r²SCAN run on TiTe5 (Cmcm), sheet, 1 layer (remark: doubtful) finished: work function = 4.44 eV
PBEsol run on ordered LuTe0.5Se0.25S0.25 (P2/m) finished: density of states within about 0.4 eV of the Fermi level = 0.373 states/eV per atom, shear modulus (Hill average) = 34.89 GPa, Young's modulus (Hill average) = 91.76 GPa, highest zone-centre vibration of the computed cell = 329.5 cm⁻¹, Poisson's ratio (Hill average) = 0.315, longitudinal speed of sound in a polycrystal = 3.676 km/s
MS0 run on Nb2PtPd9 (P4/mmm), In(Pd) center (site 3 of 4), sublattice concentration 1/18 finished: density of states within about 0.4 eV of the Fermi level = 0.692 states/eV per atom
HISS run on La2Y4Sn3O2 (101) (I4/mmm), 4.6 Å thin film finished: calculated band gap = 0.00 eV
HSE06 run on SiC2N4 (Pn-3m), Pt(Si) center, sublattice concentration 1/8 finished: substitution energy = 9.53 eV
r2SCAN+D3(BJ) run on SbAsTe3 (Pnma), Bi(Te) center (next to 1 As and 2 Sb), sublattice concentration 1/24 finished: substitution energy = 0.71 eV
HSE06 run on Li6NCl3 (P-3m1) finished: calculated band gap = 3.27 eV
PET-OMat-S (machine-learned potential) run on CoVO4 (C2/m) (remark: without LO-TO splitting) finished: top optical phonon = 938 cm-1
vdW-DF2 run on Sr2CaSnTe4 (P2/m), neutral V(Sr) center (site 1 of 2), 32-atom supercell, elemental reference states finished: defect formation energy = 4.70 eV
BEEF-vdW run on ordered Ta0.8Nb0.2C, (001)-oriented film, roughly 9 Å in thickness, outermost Ta sites occupied by V finished: density of states within about 0.2 eV of the Fermi level = 0.561 states/eV per atom
PBEsol+D3(BJ) run on Bi2S2Te (Fmmm) finished: density of states within about 0.4 eV of the Fermi level = 0.482 states/eV per atom
r²SCAN run on La3SbO7 (Cmcm), neutral O(i) center, 44-atom supercell, elemental reference states finished: defect formation energy = 1.03 eV
r2SCAN-L run on delafossite CuAlO2 (R-3m), (11-20) surface, 5.7 Å film finished: electron affinity = 2.92 eV
HSE06 run on SrMgIn2Al (I-4m2), Sn substituting for Mg, 1 in 5 finished: substitution energy = 0.51 eV
r²SCAN run on Ga3NPSb (P3m1) finished: density of states within about 0.2 eV of the Fermi level = 0.145 states/eV per atom
PBEsol run on PtAlO4 (I41md), F(O) center (next to 2 Al and 1 Pt), sublattice concentration 1/16 finished: substitution energy = -1.44 eV
r²SCAN run on NiAu2Sb6 (P-31m), neutral Sb(i) center, 27-atom supercell, elemental reference states finished: defect formation energy = 1.06 eV
r²SCAN run on Sc6Se5 (C2/m), (110) surface, 10.8 Å film finished: surface energy = 0.99 J/m2
r2SCAN+SOC run on LaScPd6 (P4/mmm), neutral Pd vacancy (next to 8 Pd and 4 Sc), 32-atom cell finished: density of states within about 0.4 eV of the Fermi level = 0.344 states/eV per atom
SOGGA run on B2S2O9 (C2), freestanding sheet, 3-layer finished: electron affinity = 2.15 eV
rev-vdW-DF2 run on AgGaP2Se5S (P1) finished: median energy of the optical transitions = 3.798 eV, energy of mixing from AgGaP2S6 and AgGaP2Se6 in the C2 structure = 1.898 meV/atom
GAM run on Ag2HgGeSe2Te2 (110) (Fmm2), 9.2 Å thin film (remark: doubtful: it includes the strain energy of another functional's geometry) finished: surface energy = 0.19 J/m2
r²SCAN run on HfTiS4 (P21), (100) surface, 17.4 Å film finished: calculated band gap = 0.68 eV
LDA run on YZn2Sn2 (001) (Cmcm), 8.6 Å thin film finished: work function = 3.96 eV